First-principles data

DFT (LDA) run on CaBrCl (P2₁2₁2), 2/2 superlattice finished: effective mass of electrons = 0.80 m₀
PBE+D3(BJ) run on WMoSe₂S₂ (P-6m2), 4/4 superlattice finished: effective mass of electrons = 0.60 m₀
DFT-PBEsol run on InGaSeS (Pm), 3/3 superlattice (remark: doubtful: the k-points may have missed a band edge, or a crossing of bands) finished: effective mass of electrons = 0.27 m₀
PBEsol+D3(BJ) run on B4 MgO finished: effective mass of electrons = 0.34 m₀
DFT (LDA) run on SnGe₃TeSe₂S (Pm), 1/1 superlattice finished: effective mass of electrons = 0.24 m₀
WC run on GaAlS3 (Cc) finished: effective mass of electrons = 0.31 m₀
DFT-PBE run on cubic WO₃ (remark: doubtful) finished: effective mass of electrons = 0.24 m₀ [experimental value: WO3 (P21/c): electron mass = 0.9 m_e (298 K, approximate value)]
PBE+D3 run on MgCdO₂ (P-4m2) finished: effective mass of electrons = 0.21 m₀
DFT-PBEsol run on Sr₂SeSO₆ (P-1), 2/2 superlattice (remark: doubtful) finished: effective mass of electrons = 1.70 m₀
mBJ run on chalcopyrite ZnGeAs2 (I-42d) finished: effective mass of electrons = 0.08 m₀
r²SCAN+D3(BJ) run on HfSnCl₈ (P-1), 2/2 superlattice finished: effective mass of electrons = 1.97 m₀
DFT-PBEsol run on zinc-blende AlN finished: effective mass of electrons = 0.37 m₀
revPBE run on anti-K2NiF4-type Ca₄P₂O finished: effective mass of electrons = 0.30 m₀
rev-vdW-DF2 run on W4S4Se3Te (Pm) (remark: doubtful) finished: effective mass of electrons = 0.53 m₀
DFT-PBEsol run on In₂AlGaO₆ (P-3m1), 2/2 superlattice finished: effective mass of electrons = 0.26 m₀
PW91 run on Ga₃AlP₂SbAs (Pm), 2/2 superlattice finished: effective mass of electrons = 0.10 m₀